crystal & space group & method & result \\
\hline
Pb$_2$Ba$_3$Ge$_7$ & C2/m, No. 12 & r²SCAN & average distance between Pb and its 12 nearest neighbours 3.412 Å; average distance between Ge and its 12 nearest neighbours 3.371 Å \\
HgPb2Sn & Cm & GGA-PBEsol & average distance between Pb and its 12 nearest neighbours 3.437 Å; average distance between Hg and its 12 nearest neighbours 3.329 Å \\